* ZnGeHfSnO6 [R3]: PBEsol V/N 12.1 A^3/atom